Calculated properties

Q: What does r2SCAN on HSE06 geometries give for the complex formed by magnesium on the aluminum site and magnesium on the aluminum site in α-alumina (R-3c) (charge 0, spin 1, about Ci symmetry, nucleus: Al with 6 O at 1.83 to 1.98 Å, 1.96 Å from the atom with the most spin, mean of 2 alike) (remark: the isotropic part lacks core polarization)?
A: The ²⁷Al isotropic hyperfine coupling constant is -6.09 MHz and the ²⁷Al dipolar hyperfine coupling b (A$_{∥}$ = a$_{iso}$ + 2b) is 0.36 MHz.

Q: What does r2SCAN on HSE06 geometries give for the complex formed by a nitrogen self-interstitial and scandium on the aluminum site in wurtzite aluminum nitride (charge +1, spin 1, about Cs symmetry, nucleus: Al with 4 N at 1.86 to 1.94 Å, 4.41 Å from the atom with the most spin) (remark: the isotropic part lacks core polarization)?
A: The ²⁷Al isotropic hyperfine coupling constant is 3.35 MHz and the ²⁷Al dipolar hyperfine coupling b (A$_{∥}$ = a$_{iso}$ + 2b) is 0.55 MHz.